DFT results

crystal  symmetry  case  functional  remark  result
monoclinic Mg₃Se₂S  Cc  Li_Mg, on the 4a site, fractional coordinates 0.02, 0.42, 0.01  DFT-HSE06  further charges may be stable  (0/-1) charge transition level above the VBM 0.75 eV; (0/-1) charge transition level below the CBM 3.10 eV
tetragonal InAsS₄  I4̄  As_In  r2SCAN+rVV10 with HSE06 band edges  -  300 K emission peak width (FWHM) for capture of a CBM electron by the +1 charge state 0.46 eV
hexagonal Li2O2  P63/mmc  Li vacancy, site 2c at 1/3 2/3 0.25, in equilibrium with the phases into which the crystal would decompose  r2SCAN with HSE06 band edges  further charges may be stable  formation energy ΔE_f with the Fermi level at the center of the bandgap 0.01 eV
PbFCl-type YSF  -  V_Y⁰, Y-rich limit  DFT-r2SCAN  -  E_form 9.5 eV
GaAs  -  Hfᵢ diffusion, +1 charge state, unpaired electrons: 3  DFT-r2SCAN  The search reached its limit of time before it had tried every likely hop, so a lower path is likelier than usual; If the spin changes on the way, to 1 unpaired electrons, the barrier in r2SCAN could be as low as 0.88 eV  three-dimensional migration energy 1.72 eV
orthorhombic Zr₂S  Pnnm  V_Zr⁰, 4g site at (0.42, 0.25, 0), under Zr-rich conditions  DFT-r2SCAN  -  ΔE_f without atomic relaxation 1.89 eV; change in total magnetic moment 0.0 μB
tetragonal Cd₂GeSiP₄  I4̄  V_Ge⁰, Ge-rich limit  DFT-r2SCAN  ends as P on Ge's site beside a vacancy of P  E_form 2.3 eV
(111)-oriented tetragonal HoNiB₄ surface  I4/mmm  terminated by 3 B, with 4 B beneath  DFT-r2SCAN  -  direction-averaged surface stress (tensile positive) 1.4 N/m
(101)-oriented tetragonal FePdTeO₆ surface  P4₂nm  O-terminated, with Te, O and O beneath, from the bulk band edges  DFT-r2SCAN  -  VBM depth below vacuum 5.8 eV
(001)-oriented triclinic C₆H₈Li₂O₄ surface  P1̄  H-terminated, with H and 2 H beneath  r2SCAN+rVV10  -  E_surf 0.1 J/m²
orthorhombic InVO₄  -  Oᵢ, at the allowed chemical potentials that minimize its formation energy  r2SCAN with HSE06 band edges  -  formation energy at the VBM for charge state +2 1.23 eV; formation energy at the VBM for charge state +1 1.05 eV; formation energy at the VBM for charge state 0 2.75 eV; formation energy at the VBM for charge state -1 6.06 eV; formation energy at the VBM for charge state -2 9.44 eV
(001)-oriented tetragonal CaPd₂As₂ surface  I4/mmm  terminated by half a plane of Ca, with As beneath  DFT-r2SCAN  -  work function φ 2.9 eV
rhombohedral MgCdSe₂  R3m  V_Cd, at the allowed chemical potentials that minimize its formation energy  r2SCAN+rVV10 with HSE06 band edges  -  formation energy ΔE_f with the Fermi level at the center of the bandgap 1.68 eV
tetragonal AuAl₅Te₈  P4̄2m  V_Al⁰, 1b site (0.5, 0.5, 0.5), under Al-rich conditions  r2SCAN+rVV10  -  ΔE_f without atomic relaxation 2.33 eV
(100)-oriented orthorhombic SrSmCuS₃ surface  Pnma  S-terminated, with Sm and S beneath, from the bulk band edges  DFT-r2SCAN  4f levels left out  VBM depth below vacuum 5.3 eV
(011)-oriented monoclinic BiCo₂BP₂O₁₀ surface  P2₁/m  O-terminated, with O, O and P beneath  r2SCAN+U  -  E_surf 0.9 J/m²
cubic Cd₃ZnS₄  P4̄3m  S_Cd  r2SCAN with HSE06 band edges  further charges may be stable  zero-phonon line energy E_ZPL for capture of an electron by the defect with charge +1 1.54 eV; reorganisation energy λ for electron capture by a centre of charge +1 0.40 eV; average phonon energy ⟨ħω⟩ for electron trapping at a defect of charge +1 24 meV; classical activation energy for non-radiative electron capture by a centre of charge +1 0.80 eV; photoluminescence peak energy for radiative recombination of a conduction-band electron with the defect in charge state +1 1.14 eV; 300 K emission peak width (FWHM) for capture of a CBM electron by the +1 charge state 0.35 eV
trigonal InSiSe₃  P3̄1m  -  r2SCAN+rVV10 with HSE06 band edges  -  p-type doping limit above the VBM 0.46 eV; depth of the n-type pinning level below E_C -0.62 eV
(011̄2)-oriented rhombohedral La₂Ni₇ surface  -  Ni-terminated, with 2 Ni beneath  DFT-r2SCAN  -  work function φ 3.9 eV
V0.5Ni0.5B  Cmcm  random alloy  DFT-r2SCAN  -  average nearest-neighbor distance d(V–B) 2.22 Å; average nearest-neighbor distance d(Ni–B) 2.20 Å
Os2Si3  Pbcn  Si vacancy, site 8d at 0.07 0.2 0.94, in the growth that favours it most  r2SCAN with HSE06 band edges  -  formation energy ΔE_f with the Fermi level at the center of the bandgap 2.67 eV
β-Ga2O3  C2/m  Al on Ga's site next to Zn on Ga's site  DFT-HSE06  -  (+1/0) charge transition level above the VBM 0.69 eV; (+1/0) charge transition level below the CBM 3.50 eV; (0/-1) charge transition level above the VBM 0.96 eV; (0/-1) charge transition level below the CBM 3.23 eV
EuNiSi2  Cmcm  (110) surface, ending in Eu over Si  DFT-r2SCAN  -  outward displacement of the outermost Eu atoms relative to the slab centre 0.01 Å
La4Si2O7S3  I41/amd  F on O's site, site 32i at 0.12 0.11 0.04  r2SCAN with HSE06 band edges  -  (+1/-1) charge transition level above the VBM 3.01 eV; (+1/-1) charge transition level below the CBM 0.73 eV